Relaxed structures from a DFT study of SiH4 adsorbed on Si-terminated PtSi(011) (axes b < a < c) precovered with 4.4 PF3 per nm²

They can include metastable forms and reference structures, such as a clean host or a free molecule. Learned potentials proposed many of the starting structures, and made any amorphous part.

A slab (F21H4P7Pt48Si49), relaxed in rev-vdW-DF2 with the first 48 atoms held:
129
Lattice="13.2958 0 0 -5.9615 11.8844 0 0 0 30" pbc="T T F"
Si 6.135 1.099 6
Si 12.101 1.52 6
Si 1.321 4.07 6
Si 7.286 4.491 6
Si -3.494 7.041 6
Si 2.472 7.462 6
Si 4.988 10.012 6
Si -2.342 10.433 6
Pt 3.877 0.831 6.859
Pt 8.06 2.352 6.859
Pt -0.938 3.802 6.859
Pt 3.245 5.323 6.859
Pt 7.544 6.773 6.859
Pt -1.569 8.294 6.859
Pt 2.729 9.744 6.859
Pt 6.912 11.265 6.859
Pt 10.164 0.376 7.21
Pt 1.167 1.826 7.21
Pt 5.35 3.347 7.21
Pt 9.648 4.797 7.21
Pt 0.535 6.318 7.21
Pt 4.834 7.768 7.21
Pt -4.279 9.289 7.21
Pt 0.019 10.739 7.21
Si 7.906 0.108 8.069
Si 10.422 2.658 8.069
Si 3.091 3.079 8.069
Si 5.607 5.629 8.069
Si -1.723 6.051 8.069
Si 0.793 8.601 8.069
Si 6.758 9.022 8.069
Si -4.021 11.572 8.069
Si 4.608 0.151 9.099
Si 7.124 2.701 9.099
Si -0.206 3.122 9.099
Si 2.31 5.672 9.099
Si 8.275 6.093 9.099
Si -2.505 8.643 9.099
Si 3.461 9.065 9.099
Si 5.977 11.615 9.099
Pt 0.567 0.984 9.958
Pt 4.866 2.433 9.958
Pt 9.049 3.955 9.958
Pt 0.051 5.405 9.958
Pt 4.234 6.926 9.958
Pt 8.533 8.376 9.958
Pt -0.58 9.897 9.958
Pt 3.719 11.347 9.958
Pt 5.805 9.406 10.243
Pt 6.947 0.494 10.254
Pt 11.173 1.946 10.274
Pt 2.147 3.469 10.347
Pt 6.319 4.928 10.29
Pt -2.663 6.427 10.303
Pt 1.524 7.906 10.261
Pt -3.265 10.86 10.275
Si 2.875 1.297 11.046
Si 6.553 7.238 11.046
Si 1.713 10.214 11.029
Si 8.951 1.625 11.102
Si -1.91 4.262 11.097
Si 7.799 10.541 11.094
Si 4.079 4.675 11.29
Si -0.719 7.608 11.259
Si 5.57 1.663 12.249
Si 8.058 4.143 12.25
Si 0.788 4.589 12.248
Si -0.441 1.196 12.277
Si 3.267 7.089 12.296
Si 9.282 7.552 12.266
Si -1.552 10.08 12.307
Si 4.386 10.573 12.267
Pt 5.244 8.367 12.885
Pt 0.409 11.357 12.933
Pt 10.12 5.386 13.01
Pt 0.909 6.866 12.993
Pt 2.474 9.278 13.047
Pt 3.603 0.394 13.146
Pt 1.573 2.443 13.092
Pt 5.699 3.944 13.089
Pt 7.344 6.296 13.078
Pt -3.88 9.81 13.067
Pt 10.554 0.909 13.155
Pt 7.881 1.88 13.221
Pt -1.157 3.354 13.206
Pt 6.711 10.786 13.205
Pt -1.678 7.923 13.635
Pt 3.113 5.044 13.779
Si 9.845 3.13 13.944
Si 1.339 0.136 13.955
Si 3.84 2.696 13.965
Si 7.36 8.554 14.139
Si -0.875 5.58 14.17
Si 2.564 11.502 14.174
Si 5.259 6.324 14.285
Si 0.425 9.267 14.28
P -2.349 8.144 15.784
P 2.405 5.439 15.881
P 0.634 0.594 16.075
P 4.608 1.997 16.063
F 6.134 1.703 16.181
P 9.446 3.524 16.159
P 6.201 7.671 16.168
P 1.458 10.552 16.205
F 12.478 1.121 16.303
F 1.691 6.772 16.289
F -3.641 7.384 16.264
F -2.675 9.564 16.371
F 1.392 4.42 16.524
F 4.017 0.666 16.627
F 8.021 4.005 16.567
F 4.793 8.11 16.788
F 1.436 1.66 16.9
F 10.329 4.584 16.89
F -1.37 7.651 16.914
F 2.255 9.385 16.921
F 3.488 5.428 17.023
F 9.617 2.302 17.114
F 6.609 6.412 17.071
F 7.002 8.699 17.143
F 0.1 10.552 17.084
F -5.295 11.288 17.079
F 2.075 11.731 17.143
F 4.416 2.914 17.317
H -0.658 3.573 18.357
H -0.521 1.411 19.454
Si -0.895 2.842 19.635
H 10.958 2.934 19.994
H -0.064 3.442 20.713

A slab (F21H4P7Pt48Si49), relaxed in rev-vdW-DF2 with the first 48 atoms held:
129
Lattice="13.2958 0 0 -5.9615 11.8844 0 0 0 30" pbc="T T F"
Si 6.135 1.099 6
Si 12.101 1.52 6
Si 1.321 4.07 6
Si 7.286 4.491 6
Si -3.494 7.041 6
Si 2.472 7.462 6
Si 4.988 10.012 6
Si -2.342 10.433 6
Pt 3.877 0.831 6.859
Pt 8.06 2.352 6.859
Pt -0.938 3.802 6.859
Pt 3.245 5.323 6.859
Pt 7.544 6.773 6.859
Pt -1.569 8.294 6.859
Pt 2.729 9.744 6.859
Pt 6.912 11.265 6.859
Pt 10.164 0.376 7.21
Pt 1.167 1.826 7.21
Pt 5.35 3.347 7.21
Pt 9.648 4.797 7.21
Pt 0.535 6.318 7.21
Pt 4.834 7.768 7.21
Pt -4.279 9.289 7.21
Pt 0.019 10.739 7.21
Si 7.906 0.108 8.069
Si 10.422 2.658 8.069
Si 3.091 3.079 8.069
Si 5.607 5.629 8.069
Si -1.723 6.051 8.069
Si 0.793 8.601 8.069
Si 6.758 9.022 8.069
Si -4.021 11.572 8.069
Si 4.608 0.151 9.099
Si 7.124 2.701 9.099
Si -0.206 3.122 9.099
Si 2.31 5.672 9.099
Si 8.275 6.093 9.099
Si -2.505 8.643 9.099
Si 3.461 9.065 9.099
Si 5.977 11.615 9.099
Pt 0.567 0.984 9.958
Pt 4.866 2.433 9.958
Pt 9.049 3.955 9.958
Pt 0.051 5.405 9.958
Pt 4.234 6.926 9.958
Pt 8.533 8.376 9.958
Pt -0.58 9.897 9.958
Pt 3.719 11.347 9.958
Pt -2.67 6.438 10.244
Pt 1.551 7.879 10.247
Pt 6.971 0.481 10.298
Pt 11.156 1.959 10.256
Pt 2.15 3.49 10.295
Pt 6.329 4.926 10.287
Pt 5.814 9.432 10.29
Pt -3.309 10.869 10.294
Si 2.887 1.308 11.028
Si -1.924 4.262 11.034
Si 6.539 7.254 11.003
Si -0.672 7.562 11.107
Si 1.757 10.193 11.072
Si 8.92 1.658 11.25
Si 4.103 4.621 11.302
Si 7.777 10.552 11.311
Si 5.599 1.587 12.249
Si -1.603 10.044 12.248
Si 4.488 10.522 12.24
Si -0.365 1.131 12.301
Si 8.059 4.074 12.285
Si 0.791 4.583 12.27
Si 3.279 7.093 12.301
Si 9.215 7.592 12.259
Pt 1.644 2.416 12.936
Pt 10.042 5.375 12.861
Pt 5.287 8.355 12.945
Pt 3.659 0.309 13.033
Pt 10.558 0.914 12.985
Pt 7.29 6.257 12.99
Pt 0.959 6.833 13.034
Pt 0.477 11.303 12.98
Pt -1.145 3.311 13.055
Pt 5.703 3.825 13.075
Pt -1.751 7.791 13.232
Pt 2.52 9.273 13.155
Pt -3.934 9.803 13.169
Pt 7.952 1.953 13.623
Pt 3.159 4.965 13.696
Pt 6.801 10.895 13.678
Si 0.229 9.038 13.918
Si 2.79 11.49 14.097
Si 3.763 2.523 14.179
Si 10.053 3.3 14.224
Si -1.169 5.541 14.173
Si 5.264 6.238 14.249
Si 7.448 8.45 14.202
Si 1.589 0.302 14.273
P 7.303 2.042 15.794
P 2.481 5.443 15.8
P 6.11 11.292 15.803
F 11.598 0.849 16.202
F 6.143 1.079 16.239
P 2.632 1.426 16.23
P 10.946 4.596 16.177
P 6.455 7.201 16.193
P 0.039 9.417 16.163
F 1.03 5.107 16.294
F 2.54 6.951 16.253
F 6.789 3.372 16.436
F 4.915 10.469 16.405
F 7.673 6.247 16.539
F -1.151 10.298 16.633
F 1.388 2.22 16.825
F 8.362 1.633 16.878
F -1.335 3.615 16.894
F 1.227 10.114 16.895
F 7.16 11.092 16.948
F 3.273 4.81 16.99
F -2.044 5.924 17.047
F -0.148 8.149 17.041
H -3.564 8.643 17.015
F 2.611 0.08 17.106
F 9.655 4.272 17.088
F 3.708 2.088 17.239
F 6.754 8.415 17.213
F 5.429 6.549 17.262
Si -3.606 8.61 18.51
H 9.101 7.324 18.968
H -2.214 8.732 19.032
H -4.415 9.756 19.007

A slab (F21H4P7Pt48Si49), relaxed in rev-vdW-DF2 with the first 48 atoms held:
129
Lattice="13.2958 0 0 -5.9615 11.8844 0 0 0 30" pbc="T T F"
Si 6.135 1.099 6
Si 12.101 1.52 6
Si 1.321 4.07 6
Si 7.286 4.491 6
Si -3.494 7.041 6
Si 2.472 7.462 6
Si 4.988 10.012 6
Si -2.342 10.433 6
Pt 3.877 0.831 6.859
Pt 8.06 2.352 6.859
Pt -0.938 3.802 6.859
Pt 3.245 5.323 6.859
Pt 7.544 6.773 6.859
Pt -1.569 8.294 6.859
Pt 2.729 9.744 6.859
Pt 6.912 11.265 6.859
Pt 10.164 0.376 7.21
Pt 1.167 1.826 7.21
Pt 5.35 3.347 7.21
Pt 9.648 4.797 7.21
Pt 0.535 6.318 7.21
Pt 4.834 7.768 7.21
Pt -4.279 9.289 7.21
Pt 0.019 10.739 7.21
Si 7.906 0.108 8.069
Si 10.422 2.658 8.069
Si 3.091 3.079 8.069
Si 5.607 5.629 8.069
Si -1.723 6.051 8.069
Si 0.793 8.601 8.069
Si 6.758 9.022 8.069
Si -4.021 11.572 8.069
Si 4.608 0.151 9.099
Si 7.124 2.701 9.099
Si -0.206 3.122 9.099
Si 2.31 5.672 9.099
Si 8.275 6.093 9.099
Si -2.505 8.643 9.099
Si 3.461 9.065 9.099
Si 5.977 11.615 9.099
Pt 0.567 0.984 9.958
Pt 4.866 2.433 9.958
Pt 9.049 3.955 9.958
Pt 0.051 5.405 9.958
Pt 4.234 6.926 9.958
Pt 8.533 8.376 9.958
Pt -0.58 9.897 9.958
Pt 3.719 11.347 9.958
Pt 2.139 3.462 10.245
Pt 6.965 0.487 10.306
Pt 11.149 1.963 10.265
Pt 6.364 4.92 10.267
Pt -2.683 6.436 10.252
Pt 1.541 7.889 10.273
Pt 5.819 9.403 10.339
Pt -3.306 10.873 10.286
Si -1.952 4.273 11.026
Si 2.889 1.297 11.053
Si 4.134 4.598 11.097
Si 6.549 7.23 11.071
Si -0.68 7.569 11.108
Si 1.755 10.204 11.092
Si 8.906 1.674 11.258
Si 7.746 10.614 11.275
Si 9.242 7.602 12.249
Si -1.572 10.098 12.248
Si 4.453 10.522 12.238
Si -0.405 1.139 12.296
Si 5.598 1.628 12.274
Si 8.075 4.157 12.307
Si 0.724 4.628 12.268
Si 3.226 7.127 12.277
Pt 1.566 2.417 12.883
Pt 10.046 5.413 12.931
Pt 10.536 0.917 13.003
Pt -1.194 3.331 13.043
Pt 0.477 11.345 13.001
Pt 3.667 0.369 13.099
Pt 5.763 3.885 13.061
Pt 5.238 8.368 13.058
Pt -3.921 9.888 13.062
Pt 3.05 4.827 13.208
Pt 7.288 6.352 13.2
Pt 0.928 6.849 13.153
Pt -1.743 7.833 13.233
Pt 2.503 9.285 13.198
Pt 7.953 2 13.631
Pt 6.769 10.947 13.752
Si 5.009 6.074 13.957
Si 7.53 8.625 13.993
Si 0.218 9.079 13.953
Si 2.752 11.531 14.097
Si 3.668 2.611 14.192
Si -1.094 5.563 14.168
Si 1.567 0.359 14.275
Si 10.062 3.328 14.284
P 7.316 2.214 15.794
P 5.953 11.237 15.829
P 4.348 6.476 16.099
F -3.495 7.408 16.127
P 8.624 8.428 16.056
P 2.393 1.739 16.191
P -2.159 4.585 16.211
P 0.034 9.481 16.193
F 6.028 1.46 16.294
F 4.72 10.354 16.252
F 11.421 0.738 16.361
F 7.012 3.633 16.395
F 2.873 6.9 16.379
F -4.005 9.676 16.718
F -1.3 10.104 16.704
F 8.313 1.704 16.901
F -1.331 3.399 16.86
F 5.105 7.58 16.907
F 1.064 10.451 16.859
F 3.285 0.728 17.036
F 1.005 1.559 17.002
F 6.882 10.853 17.048
F 2.734 3.068 17.054
F 9.81 4.557 17.133
F 4.49 5.273 17.08
F 0.144 8.245 17.139
F -1.507 5.738 17.155
F 7.778 7.911 17.27
H 3.152 9.067 18.618
H 3.549 11.462 18.762
Si 3.155 10.247 19.529
H 1.785 10.433 20.086
H 4.122 10.012 20.636

A slab (F21H4P7Pt48Si49), relaxed in rev-vdW-DF2 with the first 48 atoms held:
129
Lattice="13.2958 0 0 -5.9615 11.8844 0 0 0 30" pbc="T T F"
Si 6.135 1.099 6
Si 12.101 1.52 6
Si 1.321 4.07 6
Si 7.286 4.491 6
Si -3.494 7.041 6
Si 2.472 7.462 6
Si 4.988 10.012 6
Si -2.342 10.433 6
Pt 3.877 0.831 6.859
Pt 8.06 2.352 6.859
Pt -0.938 3.802 6.859
Pt 3.245 5.323 6.859
Pt 7.544 6.773 6.859
Pt -1.569 8.294 6.859
Pt 2.729 9.744 6.859
Pt 6.912 11.265 6.859
Pt 10.164 0.376 7.21
Pt 1.167 1.826 7.21
Pt 5.35 3.347 7.21
Pt 9.648 4.797 7.21
Pt 0.535 6.318 7.21
Pt 4.834 7.768 7.21
Pt -4.279 9.289 7.21
Pt 0.019 10.739 7.21
Si 7.906 0.108 8.069
Si 10.422 2.658 8.069
Si 3.091 3.079 8.069
Si 5.607 5.629 8.069
Si -1.723 6.051 8.069
Si 0.793 8.601 8.069
Si 6.758 9.022 8.069
Si -4.021 11.572 8.069
Si 4.608 0.151 9.099
Si 7.124 2.701 9.099
Si -0.206 3.122 9.099
Si 2.31 5.672 9.099
Si 8.275 6.093 9.099
Si -2.505 8.643 9.099
Si 3.461 9.065 9.099
Si 5.977 11.615 9.099
Pt 0.567 0.984 9.958
Pt 4.866 2.433 9.958
Pt 9.049 3.955 9.958
Pt 0.051 5.405 9.958
Pt 4.234 6.926 9.958
Pt 8.533 8.376 9.958
Pt -0.58 9.897 9.958
Pt 3.719 11.347 9.958
Pt -2.668 6.436 10.245
Pt 1.556 7.88 10.249
Pt 6.971 0.477 10.299
Pt 11.155 1.958 10.255
Pt 2.149 3.493 10.285
Pt 6.329 4.928 10.288
Pt 5.812 9.434 10.288
Pt -3.308 10.87 10.293
Si 2.89 1.309 11.025
Si -1.924 4.259 11.035
Si 6.535 7.256 11.008
Si -0.667 7.562 11.095
Si 1.757 10.192 11.081
Si 8.92 1.652 11.253
Si 4.102 4.624 11.3
Si 7.771 10.56 11.304
Si 5.606 1.583 12.248
Si 9.217 7.579 12.246
Si -1.6 10.04 12.248
Si 4.474 10.527 12.243
Si -0.37 1.132 12.302
Si 8.055 4.07 12.288
Si 0.786 4.586 12.267
Si 3.285 7.099 12.311
Pt 1.639 2.421 12.914
Pt 10.04 5.362 12.86
Pt 5.287 8.368 12.943
Pt 3.661 0.311 13.034
Pt 10.555 0.915 12.992
Pt 7.285 6.257 12.998
Pt 0.958 6.831 13.035
Pt 0.467 11.292 12.988
Pt -1.148 3.312 13.059
Pt 5.706 3.823 13.07
Pt -3.931 9.799 13.146
Pt -1.755 7.771 13.209
Pt 2.512 9.28 13.169
Pt 7.94 1.937 13.624
Pt 3.17 4.967 13.682
Pt 6.814 10.905 13.683
Si 0.219 9.03 13.916
Si 2.798 11.485 14.146
Si 3.752 2.527 14.166
Si 10.044 3.284 14.217
Si -1.165 5.536 14.184
Si 7.459 8.457 14.16
Si 1.592 0.31 14.264
Si 5.281 6.26 14.293
P 7.24 2.042 15.778
P 2.541 5.467 15.794
P 6.141 11.264 15.817
P -0.287 9.262 16.143
F 11.5 0.764 16.245
F 6.025 1.134 16.193
P 2.606 1.477 16.197
P 10.891 4.6 16.171
F 2.427 6.988 16.178
P 6.499 7.344 16.216
F 6.763 3.39 16.408
F 1.172 4.962 16.372
F 5.04 10.317 16.424
F -1.751 9.648 16.481
F 7.404 6.115 16.638
F 8.252 1.592 16.889
F 1.254 1.987 16.878
F -1.355 3.703 16.945
F 7.222 11.146 16.945
F 2.926 0.124 16.986
F 3.476 5.018 16.965
F -2.233 5.981 16.989
F -0.113 7.981 17.005
F 0.506 10.303 16.99
F 9.606 4.207 17.068
F 3.528 2.337 17.219
F 7.243 8.416 17.177
F 5.295 7.202 17.271
H 2.89 8.909 18.177
H 3.093 11.284 18.632
Si 3.324 9.918 19.184
H 4.771 9.736 19.48
H 2.523 9.749 20.428

A slab (F21H4P7Pt48Si49), relaxed in rev-vdW-DF2 with the first 48 atoms held:
129
Lattice="13.2958 0 0 -5.9615 11.8844 0 0 0 30" pbc="T T F"
Si 6.135 1.099 6
Si 12.101 1.52 6
Si 1.321 4.07 6
Si 7.286 4.491 6
Si -3.494 7.041 6
Si 2.472 7.462 6
Si 4.988 10.012 6
Si -2.342 10.433 6
Pt 3.877 0.831 6.859
Pt 8.06 2.352 6.859
Pt -0.938 3.802 6.859
Pt 3.245 5.323 6.859
Pt 7.544 6.773 6.859
Pt -1.569 8.294 6.859
Pt 2.729 9.744 6.859
Pt 6.912 11.265 6.859
Pt 10.164 0.376 7.21
Pt 1.167 1.826 7.21
Pt 5.35 3.347 7.21
Pt 9.648 4.797 7.21
Pt 0.535 6.318 7.21
Pt 4.834 7.768 7.21
Pt -4.279 9.289 7.21
Pt 0.019 10.739 7.21
Si 7.906 0.108 8.069
Si 10.422 2.658 8.069
Si 3.091 3.079 8.069
Si 5.607 5.629 8.069
Si -1.723 6.051 8.069
Si 0.793 8.601 8.069
Si 6.758 9.022 8.069
Si -4.021 11.572 8.069
Si 4.608 0.151 9.099
Si 7.124 2.701 9.099
Si -0.206 3.122 9.099
Si 2.31 5.672 9.099
Si 8.275 6.093 9.099
Si -2.505 8.643 9.099
Si 3.461 9.065 9.099
Si 5.977 11.615 9.099
Pt 0.567 0.984 9.958
Pt 4.866 2.433 9.958
Pt 9.049 3.955 9.958
Pt 0.051 5.405 9.958
Pt 4.234 6.926 9.958
Pt 8.533 8.376 9.958
Pt -0.58 9.897 9.958
Pt 3.719 11.347 9.958
Pt -2.671 6.427 10.248
Pt 6.972 0.478 10.3
Pt 11.153 1.958 10.258
Pt 2.145 3.482 10.276
Pt 6.333 4.925 10.27
Pt 1.553 7.886 10.253
Pt 5.817 9.431 10.319
Pt -3.301 10.875 10.287
Si 2.9 1.307 11.034
Si -1.932 4.26 11.037
Si 6.511 7.246 11.036
Si -0.666 7.562 11.104
Si 1.767 10.193 11.081
Si 8.919 1.657 11.258
Si 4.099 4.623 11.267
Si 7.76 10.607 11.273
Si 9.273 7.585 12.225
Si 4.491 10.526 12.246
Si -0.372 1.153 12.296
Si 5.631 1.589 12.257
Si 8.073 4.102 12.291
Si 0.781 4.593 12.256
Si 3.324 7.094 12.31
Si -1.545 10.051 12.25
Pt 1.635 2.421 12.905
Pt 10.044 5.387 12.904
Pt 3.692 0.315 13.044
Pt 10.56 0.921 13.001
Pt 5.729 3.857 13.03
Pt 0.981 6.837 13.035
Pt 0.513 11.305 13.002
Pt -1.152 3.328 13.059
Pt 7.288 6.291 13.062
Pt 5.295 8.377 13.08
Pt -3.901 9.854 13.085
Pt -1.727 7.793 13.24
Pt 2.553 9.274 13.166
Pt 7.954 1.964 13.631
Pt 3.132 4.923 13.602
Pt 6.81 10.96 13.722
Si 7.54 8.593 13.927
Si 0.261 9.036 13.923
Si 2.804 11.496 14.14
Si 3.755 2.528 14.165
Si 10.063 3.293 14.241
Si -1.13 5.553 14.187
Si 1.611 0.338 14.261
Si 5.238 6.184 14.319
P 2.573 5.481 15.738
P 7.282 2.105 15.788
P 6.129 11.326 15.837
F 2.493 7.01 16.119
P 7.897 7.932 16.14
F 6.034 1.259 16.236
P 2.588 1.501 16.197
P 10.993 4.582 16.184
P -0.103 9.361 16.152
F 11.666 0.866 16.329
F 6.882 3.485 16.414
F 1.215 5.012 16.375
F 8.291 6.455 16.421
F 4.934 10.49 16.422
F -1.495 9.926 16.554
F 1.228 2.04 16.841
F -4.227 8.678 16.846
F 8.285 1.617 16.895
F -1.223 3.683 16.912
F 3.53 5.034 16.9
F 0.842 10.315 16.947
F 2.848 0.154 17.027
F -2.111 5.955 17.029
F -0.048 8.084 17.044
F 7.185 11.008 16.971
F 9.748 4.167 17.141
F 3.502 2.352 17.235
F 6.753 8.122 17.186
H 3.175 9.184 18.256
H 4.515 7.225 18.781
H 2.127 7.228 19.246
Si 3.362 8.061 19.218
H 3.627 8.611 20.576

A slab (F21H4P7Pt48Si49), relaxed in rev-vdW-DF2 with the first 48 atoms held:
129
Lattice="13.2958 0 0 -5.9615 11.8844 0 0 0 30" pbc="T T F"
Si 6.135 1.098 6
Si 12.1 1.52 6
Si 1.321 4.07 6
Si 7.286 4.491 6
Si -3.494 7.041 6
Si 2.472 7.462 6
Si 4.988 10.012 6
Si -2.342 10.433 6
Pt 3.877 0.831 6.859
Pt 8.06 2.352 6.859
Pt -0.938 3.802 6.859
Pt 3.245 5.323 6.859
Pt 7.544 6.773 6.859
Pt -1.569 8.294 6.859
Pt 2.729 9.744 6.859
Pt 6.912 11.265 6.859
Pt 10.164 0.376 7.21
Pt 1.167 1.826 7.21
Pt 5.35 3.347 7.21
Pt 9.648 4.797 7.21
Pt 0.535 6.318 7.21
Pt 4.834 7.768 7.21
Pt -4.279 9.289 7.21
Pt 0.02 10.739 7.21
Si 7.906 0.108 8.069
Si 10.422 2.658 8.069
Si 3.091 3.08 8.069
Si 5.607 5.629 8.069
Si -1.723 6.051 8.069
Si 0.793 8.6 8.069
Si 6.758 9.022 8.069
Si -4.021 11.572 8.069
Si 4.608 0.151 9.099
Si 7.124 2.701 9.099
Si -0.206 3.122 9.099
Si 2.31 5.672 9.099
Si 8.275 6.093 9.099
Si -2.505 8.643 9.099
Si 3.461 9.064 9.099
Si 5.977 11.614 9.099
Pt 0.567 0.984 9.958
Pt 4.866 2.434 9.958
Pt 9.049 3.955 9.958
Pt 0.051 5.405 9.958
Pt 4.234 6.926 9.958
Pt 8.533 8.376 9.958
Pt -0.58 9.897 9.958
Pt 3.718 11.347 9.958
Pt -2.671 6.428 10.247
Pt 6.971 0.479 10.3
Pt 11.153 1.958 10.258
Pt 2.146 3.482 10.28
Pt 6.332 4.926 10.271
Pt 1.552 7.886 10.253
Pt 5.818 9.431 10.321
Pt -3.301 10.875 10.286
Si 2.899 1.308 11.033
Si -1.931 4.26 11.035
Si 6.512 7.245 11.038
Si -0.667 7.561 11.107
Si 1.767 10.193 11.079
Si 8.919 1.658 11.256
Si 4.098 4.624 11.27
Si 7.76 10.608 11.274
Si 9.273 7.588 12.226
Si -1.544 10.051 12.249
Si 4.495 10.524 12.246
Si -0.37 1.153 12.297
Si 5.631 1.589 12.257
Si 8.071 4.105 12.291
Si 0.782 4.593 12.257
Si 3.324 7.092 12.31
Pt 1.637 2.42 12.911
Pt 10.042 5.39 12.9
Pt 3.695 0.314 13.039
Pt 10.561 0.92 12.998
Pt 5.726 3.858 13.032
Pt 0.98 6.838 13.036
Pt 0.516 11.305 13.001
Pt -1.152 3.328 13.056
Pt 7.286 6.292 13.067
Pt 5.294 8.374 13.084
Pt -3.9 9.858 13.085
Pt -1.727 7.797 13.245
Pt 2.555 9.272 13.162
Pt 7.956 1.964 13.627
Pt 3.129 4.926 13.607
Pt 6.808 10.96 13.727
Si 7.542 8.596 13.926
Si 0.262 9.037 13.925
Si 2.807 11.495 14.133
Si 3.759 2.529 14.164
Si 10.061 3.293 14.235
Si -1.136 5.554 14.184
Si 1.614 0.337 14.261
Si 5.235 6.179 14.323
P 2.556 5.485 15.743
P 7.295 2.086 15.789
P 6.12 11.319 15.842
F 2.518 7.011 16.144
P 7.941 7.949 16.135
F 6.067 1.209 16.238
P 2.604 1.484 16.197
P 11.003 4.565 16.178
P -0.041 9.381 16.16
F 11.649 0.856 16.334
F 6.868 3.454 16.424
F 1.175 5.054 16.357
F 8.375 6.48 16.405
F 4.927 10.476 16.422
F -1.36 10.083 16.593
F 1.278 2.141 16.795
F -4.2 8.722 16.84
F 8.313 1.614 16.888
F -1.216 3.625 16.863
F 3.483 4.989 16.911
F 1.012 10.224 16.945
F -0.099 8.096 17.04
F 7.173 11.006 16.978
F 2.729 0.138 17.066
F 9.764 4.153 17.143
F -2.051 5.906 17.058
F 3.574 2.268 17.236
F 6.794 8.1 17.183
H -0.414 1.816 19.286
H 0.8 3.931 19.273
Si -0.245 3.129 19.969
H -1.537 3.87 19.956
H 0.173 2.897 21.381

A slab (F21P7Pt48Si48), relaxed in rev-vdW-DF2 with the first 48 atoms held:
124
Lattice="13.2958 0 0 -5.9615 11.8844 0 0 0 30" pbc="T T F"
Si 6.135 1.099 6
Si 12.101 1.52 6
Si 1.321 4.07 6
Si 7.286 4.491 6
Si -3.494 7.041 6
Si 2.472 7.462 6
Si 4.988 10.012 6
Si -2.342 10.433 6
Pt 3.877 0.831 6.859
Pt 8.06 2.352 6.859
Pt -0.938 3.802 6.859
Pt 3.245 5.323 6.859
Pt 7.544 6.773 6.859
Pt -1.569 8.294 6.859
Pt 2.729 9.744 6.859
Pt 6.912 11.265 6.859
Pt 10.164 0.376 7.21
Pt 1.167 1.826 7.21
Pt 5.35 3.347 7.21
Pt 9.648 4.797 7.21
Pt 0.535 6.318 7.21
Pt 4.834 7.768 7.21
Pt -4.279 9.289 7.21
Pt 0.019 10.739 7.21
Si 7.906 0.108 8.069
Si 10.422 2.658 8.069
Si 3.091 3.079 8.069
Si 5.607 5.629 8.069
Si -1.723 6.051 8.069
Si 0.793 8.601 8.069
Si 6.758 9.022 8.069
Si -4.021 11.572 8.069
Si 4.608 0.151 9.099
Si 7.124 2.701 9.099
Si -0.206 3.122 9.099
Si 2.31 5.672 9.099
Si 8.275 6.093 9.099
Si -2.505 8.643 9.099
Si 3.461 9.065 9.099
Si 5.977 11.615 9.099
Pt 0.567 0.984 9.958
Pt 4.866 2.433 9.958
Pt 9.049 3.955 9.958
Pt 0.051 5.405 9.958
Pt 4.234 6.926 9.958
Pt 8.533 8.376 9.958
Pt -0.58 9.897 9.958
Pt 3.719 11.347 9.958
Pt -2.669 6.436 10.244
Pt 1.554 7.88 10.247
Pt 6.971 0.479 10.299
Pt 11.156 1.959 10.255
Pt 2.15 3.492 10.289
Pt 6.329 4.927 10.288
Pt 5.814 9.434 10.288
Pt -3.309 10.87 10.294
Si 2.889 1.309 11.026
Si -1.923 4.26 11.035
Si 6.537 7.255 11.007
Si -0.669 7.562 11.101
Si 1.757 10.192 11.075
Si 8.919 1.655 11.252
Si 4.103 4.622 11.301
Si 7.773 10.559 11.308
Si 5.604 1.584 12.249
Si 9.218 7.583 12.249
Si -1.602 10.041 12.248
Si 4.481 10.525 12.24
Si -0.369 1.131 12.303
Si 8.054 4.071 12.29
Si 0.786 4.584 12.269
Si 3.286 7.094 12.308
Pt 1.641 2.42 12.922
Pt 10.041 5.367 12.858
Pt 5.287 8.363 12.941
Pt 3.66 0.31 13.034
Pt 10.556 0.915 12.987
Pt 7.286 6.258 12.999
Pt 0.96 6.831 13.031
Pt 0.472 11.293 12.984
Pt -1.148 3.312 13.06
Pt 5.703 3.824 13.073
Pt -1.752 7.779 13.221
Pt 2.517 9.274 13.157
Pt -3.932 9.801 13.155
Pt 7.941 1.939 13.624
Pt 3.166 4.969 13.685
Pt 6.808 10.901 13.686
Si 0.225 9.03 13.912
Si 2.8 11.482 14.125
Si 3.755 2.528 14.169
Si 10.043 3.286 14.215
Si -1.171 5.537 14.186
Si 7.455 8.455 14.166
Si 1.59 0.308 14.268
Si 5.279 6.255 14.291
P 7.253 2.005 15.785
P 2.521 5.473 15.792
P 6.127 11.271 15.82
F 11.507 0.784 16.231
F 6.074 1.047 16.198
P 2.607 1.467 16.21
P 10.882 4.602 16.169
F 2.456 6.995 16.194
P 6.478 7.34 16.215
P -0.083 9.325 16.161
F 1.126 5.02 16.349
F 6.731 3.328 16.432
F 5.016 10.348 16.44
F -1.384 10.045 16.604
F 7.362 6.101 16.654
F 1.298 2.139 16.825
F 8.286 1.578 16.886
F -1.376 3.693 16.946
F 7.208 11.152 16.947
F 3.421 4.973 16.972
F -2.231 5.976 16.994
F -0.163 8.022 17.006
F 0.993 10.129 16.952
F 2.738 0.121 17.065
F 9.585 4.221 17.055
F 3.605 2.243 17.224
F 7.226 8.405 17.181
F 5.257 7.223 17.253
